Simulation summary

Compound & Space group & Method & Result \\
\hline
CsMgPS$_4$ & #11 & r2SCAN & r²SCAN energy gap without spin-orbit interaction 2.84 eV \\
Ru3PdAl4 & Pmmm & r2SCAN & imaginary dielectric function ε$_2$ (interband only) at 0.5 eV 48; imaginary dielectric function ε$_2$ (interband only) at 0.75 eV 32; imaginary dielectric function ε$_2$ (interband only) at 1 eV 18; imaginary dielectric function ε$_2$ (interband only) at 1.25 eV 11; imaginary dielectric function ε$_2$ (interband only) at 1.5 eV 8.9; imaginary dielectric function ε$_2$ (interband only) at 2 eV 12 \\